Simulation summary

r²SCAN gives AlTa4GeC2 (P-6m2) a bare conduction-electron plasma energy Ep of 4.58 eV, a lowest of the three principal unscreened plasma energies of 2.10 eV, a lowest plasmon energy ħω_pl of 21.52 eV, a plasmonic quality factor −ε1/ε2 at 633 nm of 0.12, a percentage of solar radiation absorbed by an opaque slab of 43 % and a daylight transmission at 10 nm thickness of 30 %.
r2SCAN shifted to the HSE06 gap predicts that K5TlF8 (I-4) has a long-wavelength refractive index of 1.51, an electronic dielectric constant of 2.29, a RI at 589 nm of 1.53, a long-wavelength birefringence of 0.004, a birefringence (λ = 589 nm) of 0.006 and an Abbe number Vd of 52.
r²SCAN predicts that Cm3CoAl3Ge2 (P-62m) has a Drude plasma energy ħΩ_p of 2.32 eV, an RMS Fermi velocity of 3.45 ×10⁵ m/s, a ρ0 × λ of 36.0 ×10⁻¹⁶ Ω m², a smallest intraband plasma frequency of 2.14 eV, a largest intraband plasma frequency of 2.40 eV and a ρ0λ along the best axis of 35.2 ×10⁻¹⁶ Ω m².
r2SCAN+rVV10 predicts that SnCuH2F8 (P-1) has a volume per atom of 11.2 Å³/atom.
GW (G₀W₀@HSE06) predicts that Al2VO5 (Cmcm) has a calculated smallest direct gap of 2.85 eV, a bandgap calculated with spin–orbit coupling (SOC) of 2.82 eV, an absolute energy difference between the majority- and minority-spin VBMs of 1.83 eV, a CBM splitting between the two spin channels of 0.67 eV, a spectral weight of the quasiparticle peak at the VBM of 0.76 and a Z factor at the conduction band edge of 0.76.
r2SCAN shifted to the HSE06 gap predicts that RuCuF7 (Imma) has a n (E ∥ a, λ = 589 nm) of 1.77, a refractive index along the b axis at 589 nm of 1.84 and a nc(589 nm) of 1.78.
r²SCAN predicts that Li8SiO6 (P63cm) has a shear modulus of 61.8 GPa, a modulus of elasticity of 149 GPa, a Poisson's coefficient ν of 0.21, a mass per unit volume of 2.24 g/cc, a bulk modulus under hydrostatic loading of 84.6 GPa and a universal anisotropy factor AU of 0.05.
r2SCAN+U shifted to the HSE06 gap gives AmFeBaNaO6 (F-43m) a direct absorption coefficient at 589 nm of 0.51 per μm and an ideal solar cell efficiency for a 0.5 μm thick absorber with direct absorption only of 23.1 %.